Within WC, MgNiSb (F-43m) (keeping the InNiSb lattice) is found to have a density of states within about 0.2 eV of the Fermi level of 0.542 states/eV per atom, a mean Fermi velocity of 6.176 10⁵ m/s and a largest spin moment on one atom of 0.000 μB.
HfTa₂N (P4/nmm) (at a pressure of 4 GPa) was studied in LDA, where its density of states within about 0.2 eV of the Fermi level equals 0.658 states/eV per atom.
Within mBEEF, Mo₆GaSb (Pm-3) is found to have a density of states within about 0.2 eV of the Fermi level of 0.488 states/eV per atom.
Within HISS, TiWCoCu (Pmmm) (+2% uniaxial deformation along [001]) is found to have a density of states within about 0.2 eV of the Fermi level of 0.570 states/eV per atom, a mean Fermi velocity of 4.787 10⁵ m/s, an energy relative to the unstrained cell of 1.848 meV/atom and a uniaxial stress, positive in tension of 2.982 GPa.